Crystal  Space group  Theory  Formation enthalpy [eV per atom]
thulium pyrogermanate  No. 92  r2SCAN  -2.90
BiK7O2  No. 65  r²SCAN+rVV10  -0.88
In12TiLa3  No. 123  r2SCAN  -0.46
SnCuLi2  No. 216  r2SCAN  -0.33
CuNiSnS4  Imma  r2SCAN  -0.45
BaCrIO6  P312  r2SCAN  -1.72
V2NbSi6  No. 21  r2SCAN  -0.46
GaCo5Y5  No. 63  r2SCAN  -0.20
In3Pm2PrTe6  No. 12  r²SCAN+rVV10  -1.16
IrFeCu2O4  No. 164  r²SCAN+U  -0.94
Mg7Cu2Ga2  C2/m  r2SCAN  -0.07
Mn5Co6Al  Cmmm  r2SCAN  -0.20
Cu4ScP2  No. 136  r2SCAN  -0.54
TlAgS3  Pnma  r²SCAN+rVV10  -0.12
Ga2NiLa2  No. 12  r2SCAN  -0.58
Ir2PbO6  No. 162  r2SCAN  -0.92
Ga2ZnIr2NiHf3  No. 38  r2SCAN  -0.79
LaYAs2O8  No. 82  r2SCAN  -2.59
AlZnHf2  No. 38  r2SCAN  -0.34
InPt4Zr  No. 63  r2SCAN  -0.90
Ba4Pt2Au  I-42d  r2SCAN  -0.78
Nb3Ta3Ti  No. 11  r2SCAN  0.02
MnKTeO6  No. 149  r2SCAN  -1.45
Ga2Zr  No. 141  r2SCAN  -0.61